First-principles data

Formula  Symmetry  System  Theory  Remark  Effective mass of electrons [m_0]
As$_2$In$_3$KSe$_2$  No. 115  -  LDA  doubtful: the gap is so narrow that the bands may be inverted  0.05
Al$_2$GaN$_4$Y  No. 12  on the lattice of InGaAl2N4  PBEsol  -  0.43
γ-O$_2$Te  No. 19  +6.75% shear strain between [010] and [100]  TM  -  0.72
Fe$_2$O$_7$P$_2$  No. 14  -  r2SCAN  doubtful  7.48
KNbO$_3$  No. 38  +4.5% shear strain between [001] and [100]  r2SCAN  doubtful: the cells may differ in a second way, such as a distortion that only some of them made, so their differences needn't come from the stated change  0.60
BaSeCl  C2/m  on the lattice of BaSCl  PBEsol  -  0.98
Li3CuCl4  R3m  -  PBEsol  -  0.43
GeIn$_2$S$_5$  No. 1  -  AM05  -  0.31